Relaxed structures from a DFT study of Cu on Al's site at the Al core of the 30° Shockley partial in AlSb (F-43m)

They can include metastable forms and reference structures, such as a clean host or a free molecule. Learned potentials proposed many of the starting structures, and made any amorphous part.

The defect in the dipole's cell (Al287CuSb288), relaxed in r2SCAN:
576
Lattice="23.3494 -21.4254 1.0394 22.1577 21.4254 -0.9375 0 0 17.4789" pbc="T T T"
Sb 13.612 10.253 -0.404
Al 16.155 11.139 -0.266
Al 31.293 11.135 -0.334
Sb 16.178 13.815 -0.258
Sb 18.731 6.682 -0.211
Sb 26.309 6.667 -0.17
Al 21.259 7.566 -0.172
Al 28.819 7.562 -0.222
Sb 21.227 10.239 -0.195
Sb 28.788 10.231 -0.238
Al 23.75 11.125 -0.186
Sb 23.751 13.799 -0.156
Al 18.712 14.703 -0.167
Al 26.267 14.689 -0.185
Sb 23.871 3.103 -0.08
Al 18.804 4.012 -0.134
Al 26.381 3.996 -0.098
Sb 18.787 17.38 -0.091
Sb 26.295 17.364 -0.108
Al 21.317 18.278 -0.052
Sb 14.12 -0.487 0.137
Al 24.014 0.432 0.051
Al 16.577 0.459 0.052
Al 14.142 -3.167 0.298
Al 29.261 -3.141 0.273
Sb 31.915 -7.567 0.424
Sb 34.481 -3.925 0.427
Al 11.683 -6.865 0.496
Al 34.455 -6.626 0.517
Sb 11.712 -4.236 0.504
Sb 9.136 -7.634 0.636
Al 6.638 -3.151 0.765
Al 37.077 -3.103 0.837
Sb 6.692 -0.458 0.922
Al 4.241 0.484 1.028
Sb 44.863 -0.461 1.137
Al 42.351 0.443 1.177
Sb 37.177 -0.414 1.294
Sb 4.607 3.14 1.31
Al 7.175 4.011 1.389
Sb 7.238 6.689 1.492
Al 37.577 4.092 1.605
Sb 37.619 6.752 1.652
Al 9.79 7.548 1.701
Sb 12.441 3.073 1.825
Sb 35.074 3.257 1.828
Al 32.572 7.644 1.83
Sb 32.563 10.298 1.839
Al 12.349 11.171 1.76
Sb 14.912 6.682 1.868
Sb 17.432 10.239 1.928
Sb 10.433 -0.668 1.994
Al 14.969 4.007 1.954
Al 30.145 4.013 2.042
Sb 22.527 6.671 2.022
Sb 30.087 6.687 1.957
Al 17.45 7.566 1.96
Al 25.046 7.557 2.015
Sb 25.011 10.23 1.996
Al 19.962 11.129 1.988
Al 27.527 11.117 1.956
Sb 19.978 13.805 2.016
Sb 27.518 13.788 1.983
Al 22.503 14.697 2.04
Sb 20.08 3.113 2.075
Sb 27.646 3.106 2.093
Al 22.601 3.999 2.094
Sb 22.561 17.374 2.124
Al 25.08 18.279 2.106
Sb 25.292 -0.464 2.247
Sb 32.737 -0.468 2.189
Al 27.795 0.433 2.232
Al 22.914 -17.395 2.343
Sb 17.739 -0.448 2.296
Al 12.819 0.448 2.253
Al 20.25 0.446 2.252
Sb 20.394 -18.303 2.376
Sb 22.989 -14.718 2.433
Al 25.518 -13.827 2.447
Sb 22.926 -4.017 2.383
Al 17.88 -3.12 2.406
Al 25.448 -3.136 2.395
Al 17.974 -13.799 2.498
Sb 17.977 -11.13 2.529
Sb 25.545 -11.15 2.481
Al 28.079 -10.266 2.53
Al 20.495 -10.246 2.481
Sb 20.47 -7.574 2.466
Sb 28.072 -7.588 2.504
Al 15.421 -6.7 2.548
Al 22.991 -6.69 2.452
Sb 15.378 -4.027 2.498
Sb 30.564 -4.022 2.493
Al 33.099 -3.108 2.536
Al 30.608 -6.701 2.583
Al 10.397 -3.282 2.615
Al 35.068 0.702 2.607
Sb 33.168 -11.182 2.69
Al 12.933 -10.276 2.675
Sb 12.92 -7.616 2.708
Sb 35.721 -7.559 2.74
Al 7.871 -6.757 2.836
Sb 7.884 -4.093 2.898
Al 38.275 -6.703 2.96
Sb 38.327 -4.023 3.043
Al 8.153 0.457 2.996
Al 40.887 -3.156 3.146
Sb 3.072 -0.462 3.219
Al 0.577 0.455 3.266
Sb 41.141 -0.478 3.364
Al 38.645 0.402 3.427
Sb 8.498 3.081 3.559
Sb 38.805 3.102 3.728
Al 11.076 3.911 3.942
Sb 11.074 6.613 3.916
Al 36.366 7.622 3.855
Al 33.867 4.182 4.019
Sb 33.83 6.822 4.004
Al 13.61 7.552 4.03
Sb 13.613 10.244 3.972
Al 31.301 11.151 4.043
Al 28.826 7.573 4.145
Sb 28.793 10.243 4.132
Al 16.156 11.128 4.101
Sb 16.178 13.808 4.119
Sb 16.258 3.113 4.181
Sb 31.429 3.106 4.202
Al 18.794 4 4.24
Sb 18.726 6.671 4.161
Sb 26.316 6.673 4.201
Al 21.255 7.561 4.199
Sb 21.23 10.236 4.176
Al 23.753 11.127 4.184
Sb 23.764 13.804 4.215
Al 18.716 14.691 4.205
Al 26.284 14.698 4.185
Sb 23.877 3.107 4.291
Al 26.386 4 4.271
Sb 18.778 17.369 4.295
Sb 26.34 17.378 4.262
Al 21.31 18.273 4.323
Sb 21.542 -0.454 4.433
Sb 29.033 -0.467 4.448
Al 24.046 0.438 4.426
Al 31.532 0.411 4.396
Al 16.413 0.451 4.448
Sb 24.163 -18.293 4.521
Al 26.699 -17.388 4.542
Al 19.148 -17.397 4.578
Sb 26.78 -14.712 4.635
Al 21.734 -13.821 4.626
Sb 24.26 -7.581 4.645
Sb 19.15 -4.016 4.588
Sb 26.733 -4.027 4.599
Al 21.661 -3.125 4.559
Al 29.262 -3.135 4.645
Sb 13.882 -0.467 4.563
Sb 19.215 -14.717 4.663
Al 29.32 -13.826 4.707
Sb 21.751 -11.144 4.662
Sb 29.36 -11.144 4.729
Al 24.277 -10.257 4.662
Al 16.722 -10.248 4.726
Sb 16.698 -7.58 4.717
Al 19.21 -6.688 4.653
Al 26.79 -6.702 4.675
Al 14.099 -3.135 4.673
Sb 14.214 -11.15 4.824
Sb 31.92 -7.562 4.793
Sb 34.486 -3.914 4.79
Al 31.903 -10.257 4.85
Al 11.623 -6.687 4.875
Al 34.459 -6.624 4.893
Sb 11.589 -3.992 4.889
Sb 9.126 -7.609 5.011
Al 6.706 -3.158 5.132
Al 37.081 -3.124 5.229
Sb 6.963 -0.474 5.237
Al 35.128 0.711 5.237
Al 4.429 0.452 5.367
Sb 44.833 -0.468 5.533
Sb 37.449 -0.485 5.649
Al 42.343 0.447 5.588
Sb 4.633 3.125 5.671
Al 7.191 4.001 5.74
Al 37.618 4.093 5.931
Sb 7.247 6.683 5.85
Sb 37.634 6.752 6.013
Sb 35.133 3.234 6.136
Al 9.795 7.547 6.064
Al 12.347 11.171 6.132
Sb 12.399 3.048 6.218
Sb 14.899 6.663 6.245
Al 32.575 7.638 6.208
Sb 32.565 10.294 6.216
Al 14.946 3.981 6.333
Sb 30.089 6.684 6.322
Al 17.44 7.556 6.329
Sb 17.427 10.231 6.298
Al 27.524 11.115 6.327
Sb 20.084 3.114 6.444
Al 30.152 4.008 6.363
Sb 22.527 6.672 6.392
Al 25.046 7.558 6.383
Sb 25.009 10.229 6.368
Al 19.959 11.124 6.358
Sb 19.979 13.8 6.389
Sb 27.512 13.783 6.361
Al 22.504 14.696 6.407
Sb 32.993 -0.398 6.535
Sb 27.652 3.105 6.461
Al 22.603 4.001 6.462
Sb 22.567 17.373 6.489
Al 25.087 18.284 6.463
Sb 17.764 -0.454 6.6
Sb 25.296 -0.462 6.639
Al 20.265 0.447 6.591
Al 27.802 0.433 6.623
Sb 20.392 -18.298 6.746
Al 22.913 -17.39 6.717
Sb 22.989 -14.713 6.803
Al 25.516 -13.816 6.818
Sb 25.549 -11.139 6.85
Sb 20.471 -7.571 6.841
Al 22.992 -6.689 6.824
Sb 15.38 -4.034 6.839
Sb 22.928 -4.015 6.757
Al 17.881 -3.124 6.761
Al 25.45 -3.134 6.764
Al 12.665 0.431 6.806
Al 17.986 -13.795 6.863
Sb 17.981 -11.126 6.902
Al 28.085 -10.254 6.903
Al 20.499 -10.244 6.853
Sb 28.086 -7.574 6.873
Al 15.426 -6.706 6.902
Sb 30.599 -3.995 6.854
Al 33.139 -3.065 6.915
Al 12.933 -10.281 7.005
Sb 12.923 -7.622 7.002
Al 30.625 -6.681 6.955
Sb 33.169 -11.183 7.059
Sb 35.715 -7.559 7.117
Al 7.864 -6.765 7.222
Al 10.371 -3.276 7.193
Al 38.273 -6.721 7.344
Sb 7.862 -4.105 7.31
Sb 38.319 -4.043 7.424
Al 40.877 -3.161 7.533
Sb 3.109 -0.455 7.525
Al 0.605 0.454 7.61
Al 7.996 0.485 7.552
Sb 10.367 -0.66 7.808
Sb 41.122 -0.479 7.776
Al 38.651 0.475 7.834
Sb 8.46 3.112 7.95
Sb 38.815 3.147 8.095
Al 36.371 7.636 8.21
Al 11.053 3.927 8.324
Al 33.866 4.089 8.324
Sb 11.064 6.624 8.29
Sb 13.611 10.249 8.344
Sb 33.86 6.751 8.357
Al 13.604 7.558 8.401
Al 31.293 11.136 8.415
Sb 16.277 3.114 8.549
Sb 18.729 6.684 8.532
Al 28.82 7.561 8.51
Sb 21.226 10.239 8.55
Sb 28.787 10.23 8.502
Al 16.156 11.13 8.471
Sb 16.179 13.803 8.499
Sb 31.408 3.131 8.562
Al 18.801 4.014 8.607
Al 26.384 3.997 8.635
Sb 26.31 6.668 8.571
Al 21.256 7.567 8.569
Al 23.748 11.126 8.555
Sb 23.75 13.8 8.589
Al 18.713 14.697 8.573
Al 26.266 14.69 8.557
Sb 26.294 17.365 8.638
Al 31.658 0.469 8.697
Sb 23.873 3.104 8.66
Sb 18.785 17.374 8.672
Al 21.318 18.274 8.691
Sb 21.503 -0.452 8.811
Sb 29.144 -0.459 8.794
Al 24.019 0.434 8.802
Al 16.573 0.459 8.792
Sb 24.169 -18.293 8.887
Al 26.707 -17.392 8.901
Al 21.651 -3.123 8.928
Sb 14.117 -0.487 8.877
Al 19.171 -17.387 8.956
Sb 19.222 -14.71 9.034
Sb 26.783 -14.715 8.996
Al 21.74 -13.816 8.999
Sb 21.758 -11.14 9.032
Al 24.283 -10.252 9.033
Sb 24.269 -7.576 9.013
Al 19.199 -6.684 9.023
Al 26.8 -6.693 9.043
Sb 19.136 -4.01 8.959
Sb 26.747 -4.015 8.963
Al 14.141 -3.167 9.038
Al 29.281 -3.135 9.006
Al 29.325 -13.837 9.07
Sb 29.361 -11.152 9.096
Al 16.713 -10.246 9.094
Sb 16.683 -7.575 9.089
Sb 14.193 -11.124 9.19
Al 31.901 -10.26 9.221
Sb 31.916 -7.566 9.166
Al 11.682 -6.864 9.237
Sb 11.71 -4.235 9.245
Sb 34.469 -3.922 9.176
Al 34.456 -6.63 9.279
Sb 9.135 -7.634 9.382
Al 6.638 -3.15 9.509
Al 37.074 -3.209 9.651
Sb 6.691 -0.458 9.667
Al 4.239 0.483 9.777
Sb 44.873 -0.466 9.903
Sb 37.371 -0.506 9.971
Al 42.366 0.438 9.983
Sb 4.605 3.139 10.053
Al 7.173 4.01 10.13
Sb 7.236 6.688 10.233
Al 37.646 4.109 10.313
Sb 37.629 6.763 10.375
Al 9.788 7.549 10.441
Al 35.122 0.687 10.48
Sb 35.119 3.299 10.541
Al 12.344 11.185 10.503
Sb 12.44 3.074 10.565
Sb 14.91 6.684 10.61
Al 32.589 7.612 10.556
Sb 32.571 10.273 10.578
Sb 10.433 -0.667 10.734
Al 14.968 4.009 10.695
Al 30.143 4.017 10.744
Sb 30.093 6.688 10.689
Al 17.446 7.575 10.702
Sb 17.425 10.249 10.676
Sb 25.009 10.231 10.737
Al 19.956 11.135 10.73
Al 27.525 11.117 10.694
Sb 27.517 13.787 10.724
Sb 20.078 3.114 10.814
Sb 27.652 3.102 10.825
Al 22.599 4.001 10.831
Sb 22.524 6.672 10.762
Al 25.043 7.56 10.753
Sb 19.968 13.81 10.766
Al 22.494 14.698 10.783
Al 25.072 18.278 10.85
Sb 22.551 17.373 10.873
Sb 25.33 -0.46 10.983
Sb 32.844 -0.49 10.989
Sb 17.735 -0.449 11.035
Al 12.818 0.449 10.993
Al 20.243 0.447 10.991
Al 27.848 0.431 10.961
Sb 20.399 -18.302 11.125
Al 22.92 -17.394 11.09
Sb 22.935 -4.013 11.12
Al 17.879 -3.121 11.145
Al 25.459 -3.132 11.129
Sb 22.991 -14.716 11.175
Al 17.99 -13.795 11.233
Al 25.52 -13.825 11.187
Sb 25.547 -11.147 11.22
Al 20.5 -10.243 11.219
Sb 20.474 -7.57 11.204
Sb 28.076 -7.582 11.242
Al 22.996 -6.686 11.19
Sb 15.378 -4.029 11.238
Sb 30.577 -4.011 11.223
Sb 17.981 -11.126 11.266
Al 28.081 -10.262 11.271
Al 15.421 -6.703 11.287
Al 30.614 -6.695 11.33
Sb 33.167 -11.182 11.432
Al 12.935 -10.282 11.409
Sb 12.921 -7.621 11.447
Al 10.396 -3.281 11.356
Al 33.143 -3.181 11.367
Sb 35.72 -7.551 11.497
Al 7.869 -6.755 11.578
Sb 7.883 -4.092 11.641
Al 38.27 -6.652 11.699
Al 8.155 0.459 11.737
Sb 38.247 -4.007 11.894
Al 40.795 -3.186 11.882
Sb 3.069 -0.464 11.97
Al 0.572 0.451 12.031
Sb 41.051 -0.487 12.121
Al 38.57 0.486 12.25
Sb 8.499 3.083 12.299
Sb 38.807 3.159 12.481
Al 36.379 7.614 12.59
Al 11.077 3.914 12.682
Sb 11.075 6.616 12.656
Sb 33.851 6.774 12.735
Sb 13.611 10.253 12.712
Al 33.826 4.126 12.753
Al 13.609 7.562 12.77
Al 31.305 11.142 12.776
Al 16.147 11.16 12.847
Sb 16.257 3.114 12.92
Sb 31.384 3.133 12.943
Sb 18.723 6.676 12.902
Sb 26.316 6.673 12.936
Al 21.252 7.565 12.939
Al 28.825 7.573 12.878
Sb 21.226 10.239 12.917
Sb 28.794 10.242 12.868
Al 23.75 11.128 12.924
Sb 16.153 13.837 12.872
Al 18.689 14.713 12.947
Al 26.28 14.697 12.925
Sb 23.876 3.106 13.024
Al 18.792 4.004 12.979
Al 26.384 4 13.001
Sb 23.76 13.804 12.955
Sb 18.738 17.389 13.037
Sb 26.337 17.376 13.002
Al 24.048 0.437 13.149
Al 21.274 18.271 13.063
Sb 21.543 -0.455 13.163
Sb 29.093 -0.471 13.182
Al 16.411 0.452 13.187
Al 31.584 0.474 13.158
Sb 24.16 -18.296 13.269
Al 19.167 -17.383 13.328
Al 26.696 -17.39 13.285
Sb 19.152 -4.018 13.325
Sb 26.739 -4.02 13.336
Al 21.664 -3.126 13.295
Sb 13.881 -0.468 13.302
Sb 19.218 -14.706 13.407
Sb 26.776 -14.715 13.376
Al 21.738 -13.815 13.368
Al 29.316 -13.83 13.447
Sb 21.754 -11.138 13.402
Al 24.28 -10.253 13.401
Sb 24.263 -7.577 13.383
Al 19.211 -6.69 13.391
Al 26.795 -6.698 13.414
Al 14.099 -3.137 13.412
Al 29.276 -3.148 13.385
Sb 29.354 -11.15 13.468
Al 16.721 -10.253 13.464
Sb 16.697 -7.584 13.455
Sb 31.915 -7.571 13.534
Sb 34.579 -3.898 13.538
Sb 14.212 -11.157 13.559
Al 31.894 -10.258 13.59
Al 11.624 -6.691 13.613
Al 34.435 -6.572 13.632
Sb 11.59 -3.995 13.628
Sb 9.129 -7.616 13.748
Al 6.703 -3.157 13.872
Cu 37.026 -3.163 13.972
Sb 6.968 -0.474 13.976
Al 4.436 0.452 14.108
Sb 37.307 -0.612 14.334
Sb 44.782 -0.467 14.278
Al 42.272 0.433 14.348
Sb 4.636 3.124 14.412
Al 7.193 4.003 14.48
Sb 7.248 6.684 14.589
Al 37.632 4.119 14.706
Sb 37.627 6.772 14.765
Al 9.796 7.552 14.803
Al 35.157 0.715 14.879
Sb 35.101 3.329 14.936
Al 32.581 7.62 14.943
Sb 32.568 10.279 14.945
Al 12.346 11.196 14.868
Sb 12.401 3.049 14.957
Sb 14.899 6.666 14.983
Sb 17.423 10.241 15.036
Al 14.947 3.984 15.073
Al 30.125 4.026 15.13
Sb 22.528 6.671 15.129
Sb 30.084 6.694 15.06
Al 17.438 7.565 15.07
Al 25.046 7.557 15.121
Sb 25.009 10.228 15.104
Al 19.954 11.132 15.097
Al 27.525 11.112 15.064
Sb 19.971 13.808 15.122
Sb 27.513 13.781 15.098
Al 22.497 14.698 15.145
Sb 20.085 3.113 15.18
Sb 27.636 3.103 15.195
Al 22.604 4 15.198
Sb 22.556 17.375 15.221
Al 25.078 18.283 15.199
Sb 17.765 -0.455 15.337
Al 20.266 0.446 15.323
Al 27.79 0.431 15.337
Sb 25.287 -0.466 15.358
Sb 32.859 -0.463 15.371
Sb 20.378 -18.309 15.498
Al 22.901 -17.395 15.461
Sb 22.983 -14.717 15.546
Sb 22.928 -4.017 15.495
Al 17.881 -3.125 15.499
Al 25.45 -3.137 15.502
Al 12.668 0.432 15.545
Al 17.986 -13.79 15.609
Al 25.51 -13.82 15.559
Sb 17.979 -11.123 15.644
Sb 25.544 -11.143 15.59
Al 28.079 -10.26 15.642
Al 20.498 -10.243 15.593
Sb 20.47 -7.571 15.581
Sb 28.077 -7.581 15.615
Al 15.427 -6.708 15.641
Al 22.992 -6.69 15.563
Sb 15.38 -4.036 15.578
Sb 30.579 -4.006 15.607
Al 33.149 -3.162 15.617
Al 12.934 -10.288 15.745
Sb 12.924 -7.628 15.74
Al 30.615 -6.691 15.69
Sb 33.171 -11.179 15.796
Sb 35.721 -7.54 15.84
Al 10.372 -3.277 15.93
Al 7.865 -6.766 15.956
Sb 7.863 -4.106 16.046
Al 38.26 -6.619 16.094
Sb 38.247 -3.958 16.081
Al 40.789 -3.17 16.281
Sb 3.106 -0.455 16.256
Al 0.6 0.452 16.332
Al 8.001 0.486 16.29
Sb 10.37 -0.66 16.546
Sb 40.979 -0.468 16.514
Al 38.46 0.489 16.563
Sb 8.463 3.113 16.689
Sb 38.785 3.151 16.87
Sb 11.066 6.627 17.028
Al 36.362 7.638 16.973
Al 11.056 3.929 17.063
Sb 33.842 6.774 17.117
Al 13.605 7.562 17.139
Al 33.825 4.119 17.162
Sb 16.279 3.114 17.287
Sb 31.373 3.137 17.312
Sb 21.5 -0.453 17.544
Sb 29.048 -0.469 17.534
Al 31.527 0.472 17.488
Sb 24.169 -18.296 17.624
Al 26.706 -17.392 17.639
Al 19.145 -17.39 17.699
Sb 26.782 -14.716 17.735
Al 21.732 -13.82 17.739
Sb 19.135 -4.011 17.698
Sb 26.731 -4.025 17.708
Al 21.65 -3.124 17.667
Sb 19.212 -14.712 17.779
Al 29.325 -13.838 17.809
Sb 29.36 -11.154 17.835
Sb 21.752 -11.144 17.773
Al 24.277 -10.257 17.773
Al 16.71 -10.245 17.837
Sb 16.681 -7.574 17.83
Sb 24.262 -7.581 17.754
Al 19.198 -6.684 17.763
Al 26.791 -6.701 17.784
Sb 14.19 -11.122 17.935
Al 31.9 -10.26 17.956
